TaNiSi (F-43m, cubic), neutral nickel on the tantalum site (Ni_{Ta}), 24-atom supercell, elemental reference states
functional: MACE-MPA-0 (machine-learned potential)
formation energy: 0.65 eV

CdAs (001) (Pbca, orthorhombic), 8.0 Å thin film
functional: rev-vdW-DF2
remark: doubtful: it includes the strain energy of another functional's geometry
specific surface energy: 0.54 J m⁻²

Zr2IrAuSn2 (11-20) (R3m, rhombohedral), 6.8 Å thin film
functional: DFT-HSE06
calculated band-gap energy: 0.00 eV

hexagonal sodium bismuthide (0001) (P63/mmc, hexagonal), 9.6 Å thin film
functional: DFT-PBEsol
VBM depth below vacuum: 2.85 eV

hcp silver (0001) (P63/mmc, hexagonal), 14.4 Å thin film
functional: PW91
density of electronic states g(E) within roughly 0.2 eV on either side of the Fermi level: 0.297 states/eV per atom

B2 CoFe (110) (Pm-3m, cubic), 9.9 Å thin film
functional: DFT-PBEsol
density of electronic states g(E) within roughly 0.2 eV on either side of the Fermi level: 0.660 states/eV per atom
spin polarization near the Fermi level: -51.22 %
maximum atom-resolved spin moment: 2.843 μ_B

NbMo2Al (Ama2, orthorhombic)
functional: DFT-PBE
remark: doubtful: it includes the strain energy of another functional's geometry
formation energy from the elements: -0.24 eV atom⁻¹

HfTi3 (110) (P4/mmm, tetragonal), 4.2 Å thin film
functional: DFT-PBE
vacuum work function: 3.96 eV

Al3InSb3As (R3m, rhombohedral)
functional: DFT-r2SCAN
remark: doubtful: it includes the strain energy of another functional's geometry
ΔE_mix vs. P-43m In4Sb3As and P-43m Al4Sb3As: 7.429 meV atom⁻¹

SrPbF4 (11-20) (R-3m, rhombohedral), 8.4 Å thin film
functional: DFT (LDA)
remark: doubtful: it includes the strain energy of another functional's geometry
specific surface energy: 0.48 J m⁻²

lautite (CuAsS) (Pnma, orthorhombic), neutral copper on the arsenic site (Cu_{As}), 24-atom simulation cell
functional: DFT-r2SCAN
density of electronic states g(E) within roughly 0.4 eV on either side of the Fermi level: 0.271 states/eV per atom

Cd5S3Te2 (I-4m2), (100) surface, 6.6 Å film
functional: DFT-PBE
mean nearest-neighbor separation: 2.614 Å
height difference between the highest and lowest nuclei in the film: 5.123 Å
shortest nearest-neighbor distance: 2.520 Å

TiTaC2 (11-20) (R-3m, rhombohedral), 7.8 Å thin film
functional: DFT-PBE
vacuum work function: 3.94 eV

Li5Al4 (C2/m, monoclinic), aluminum-site germanium (Ge_{Al}) (next to 3 Al and 11 Li), 1 out of 32
functional: PET-MAD-S 1.6 (machine-learned potential)
substitutional energy: -0.39 eV

Cu5Al3 (C2/m), Zn substituting for Cu (next to 2 Al and 10 Cu), 1 in 15
functional: DFT-PBEsol
remark: doubtful
a-axis lattice constant: 10.85 Å
lattice constant b: 2.793 Å
unit cell dimension c: 8.688 Å

CuPt-ordered Ga2PAs (R3m, rhombohedral), neutral phosphorus on the gallium site (P_{Ga}) (next to 1 Ga and 3 P), 28-atom supercell, elemental reference states
functional: PET-OMat-S (machine-learned potential)
formation energy: 1.80 eV

In2AlNP2 (11-20) (P3m1, trigonal), 3.8 Å thin film
functional: DFT-HSE06
calculated band-gap energy: 2.77 eV

GaB2N2As (010) (Cm, monoclinic), 9.1 Å thin film
functional: PBE0@PBE
remark: doubtful: the cells may differ in a second way, such as a distortion that only some of them made, so their differences needn't come from the stated change
calculated Eg^dir: 2.970 eV

TaW2 (001) (Fmmm, orthorhombic), 13.6 Å thin film
functional: MACE-MPA-0 (machine-learned potential)
specific surface energy: 3.38 J m⁻²

Zr2AlN (10-10) (P63/mmc, hexagonal), 14.0 Å thin film
functional: DFT (LDA)
density of electronic states g(E) within roughly 0.2 eV on either side of the Fermi level: 0.611 states/eV per atom

CoCu3 (Pmmm), (110) surface, 4.1 Å film
functional: BLYP
remark: doubtful: it includes the strain energy of another functional's geometry
specific surface energy: 1.21 J m⁻²

HfIr3Co2RhAs4 (Amm2, orthorhombic)
functional: DFT-PBE
density of electronic states g(E) within roughly 0.4 eV on either side of the Fermi level: 0.613 states/eV per atom
ΔE_mix vs. Amm2 HfIr3Rh3As4 and Amm2 HfIr3Co3As4: 13.21 meV atom⁻¹

3C-gallium phosphide (110), 9.6 Å thin film
functional: HSE06@PBE
calculated band-gap energy: 1.65 eV
observed: bulk GaP (cubic, F-43m): band gap = 2.26 eV (300 K)

GaAlP2 (Pmc21, orthorhombic)
functional: DFT-PBEsol
formation energy from the elements: -0.48 eV atom⁻¹